First-principles data

crystal & space group & system & method & remark & no-phonon line energy for electron trapping by the defect in charge state +1 [eV] & dFC (electron capture, initial charge state +1) [eV] & mean phonon energy Eph for capture of an electron by the +1 charge state [meV] & classical barrier for nonradiative electron capture in the +1 charge state [eV] & emission maximum assuming radiative electron capture by a center of charge +1 [eV] & full width at half maximum of the emission band at 300 K for electron capture at charge +1 [eV] \\
\hline
zinc-blende GaP & F-43m & interstitial C & HSE & a lower state may be missing; this method missed its lab check on levels & 1.30 & 0.17 & 42 & 1.94 & 1.13 & 0.24 \\